* InGaZnO4 in the amorphous phase, In atom (neighbours O at 2.10, 2.11, 2.13, 2.17 and 2.21 Å; nearest metal Zn at 3.16 Å; 5.15 Å from the defect) at an O vacancy holding one H (charge 0; as H on metal; the missing O was bonded to 1 In, 1 Ga and 1 Zn; nearest metals In at 1.9 Å, Zn at 2.0 Å, Ga at 2.3 Å, In at 2.8 Å and In at 3.5 Å): LAK on r2SCAN geometries (remark: a learned potential made the glass; it may ionize in a larger cell; this form is never the stable one in HSE06) local s spin magnetization inside the PAW sphere 0.006 electrons, l = 1 projected spin population in the atom's PAW augmentation sphere 0.001 electrons, local d spin magnetization in the PAW sphere 0.001 electrons
* Ga2O3 in the amorphous phase, O atom (neighbours Ga at 1.82 Å (which has 3 O), Ga at 1.88 Å (4 O), Ga at 2.09 Å (6 O); 3.05 Å from the defect) at interstitial H (charge 0; as a hydroxyl; nearest metals Ga at 2.1 Å, Ga at 2.4 Å, Ga at 2.6 Å, Ga at 2.9 Å and Ga at 3.4 Å): r²SCAN (remark: a learned potential made the glass; this form is never the stable one in HSE06) local s spin magnetization inside the PAW sphere 0.008 electrons, l = 1 projected spin population in the atom's PAW augmentation sphere 0.077 electrons
* amorphous In-Ga oxide (In:Ga = 1:5), O atom (neighbours Ga at 1.81 Å (which has 5 O), Ga at 1.89 Å (3 O), Ga at 2.09 Å (5 O); 3.28 Å from the defect) at an O vacancy holding one H (charge 0; as H on metal; the missing O was bonded to 3 Ga; nearest metals Ga at 1.9 Å, Ga at 1.9 Å, Ga at 2.0 Å, Ga at 3.1 Å and Ga at 3.6 Å): LAK on r2SCAN geometries (remark: a learned potential made the glass; this form is never the stable one in HSE06) local s spin magnetization inside the PAW sphere 0.003 electrons, l = 1 projected spin population in the atom's PAW augmentation sphere 0.048 electrons
* amorphous In-Ga-Zn oxide (In:Ga:Zn = 1:3:6), Zn atom (neighbours O at 1.91, 2.04 and 2.08 Å; nearest metal Zn at 2.58 Å; 2.01 Å from the defect) with the most spin in its sphere at an O vacancy holding one H (charge 0; as H on metal; the missing O was bonded to 4 Zn; nearest metals Zn at 2.0 Å, Zn at 2.0 Å, Zn at 2.0 Å, Zn at 2.2 Å and Zn at 3.2 Å): LAK on r2SCAN geometries (remark: a learned potential made the glass; it may ionize in a larger cell; this form is never the stable one in HSE06) local s spin magnetization inside the PAW sphere 0.094 electrons, l = 1 projected spin population in the atom's PAW augmentation sphere 0.068 electrons, local d spin magnetization in the PAW sphere -0.001 electrons
* amorphous Ga-Zn mixed oxide with a molar Ga-to-Zn ratio of 1:1, Ga atom (neighbours O at 1.82, 1.84, 1.84 and 1.95 Å; nearest metal Ga at 2.89 Å; 3.9 Å from the defect) at an O vacancy (charge +1; the missing O was bonded to 2 Ga and 1 Zn; nearest metals Ga at 1.8 Å, Zn at 2.0 Å, Ga at 2.7 Å, Ga at 3.5 Å and Ga at 3.6 Å): r²SCAN (remark: a learned potential made the glass; this form is never the stable one in HSE06) local s spin magnetization inside the PAW sphere 0.001 electrons, l = 1 projected spin population in the atom's PAW augmentation sphere -0.001 electrons, local d spin magnetization in the PAW sphere 0.002 electrons
* amorphous Ga-Zn mixed oxide with a molar Ga-to-Zn ratio of 5:1, Ga atom (neighbours O at 1.81, 1.84, 1.85 and 1.91 Å; H at 2.04 Å; nearest metal Zn at 3.04 Å; 2.04 Å from the defect) at interstitial H (charge 0; as H on metal; nearest metals Ga at 2.0 Å, Ga at 2.1 Å, Ga at 2.3 Å, Ga at 2.5 Å and Ga at 3.0 Å): HSE06 on r2SCAN geometries (remark: a learned potential made the glass; this form is never the stable one in HSE06) local s spin magnetization inside the PAW sphere -0.007 electrons, l = 1 projected spin population in the atom's PAW augmentation sphere -0.005 electrons, local d spin magnetization in the PAW sphere 0.011 electrons
* amorphous In-Ga-Zn-O (In:Ga:Zn = 5:1:3), O atom (neighbours Zn at 2.05 Å (which has 5 O), Zn at 2.21 Å (4 O), In at 2.23 Å (6 O), In at 2.37 Å (6 O); 2.5 Å from the defect) at interstitial H (charge 0; as H on metal; nearest metals Zn at 1.7 Å, In at 2.2 Å, Zn at 2.6 Å, Ga at 3.0 Å and Ga at 3.2 Å): LAK on r2SCAN geometries (remark: a learned potential made the glass; the structure isn't a minimum in HSE06; this form is never the stable one in HSE06) local s spin magnetization inside the PAW sphere 0.005 electrons, l = 1 projected spin population in the atom's PAW augmentation sphere 0.137 electrons
* amorphous In-Zn mixed oxide with a molar In-to-Zn ratio of 1:2, Zn atom (neighbours O at 1.91, 1.94 and 1.94 Å; nearest metal In at 2.99 Å; 2.21 Å from the defect) at an O vacancy (charge +1; the missing O was bonded to 2 In and 2 Zn; nearest metals In at 1.7 Å, Zn at 2.2 Å, Zn at 2.5 Å, In at 2.6 Å and Zn at 2.9 Å): LAK on r2SCAN geometries (remark: a learned potential made the glass; it may ionize in a larger cell; this form is never the stable one in HSE06) local s spin magnetization inside the PAW sphere 0.011 electrons, l = 1 projected spin population in the atom's PAW augmentation sphere 0.027 electrons, local d spin magnetization in the PAW sphere 0.017 electrons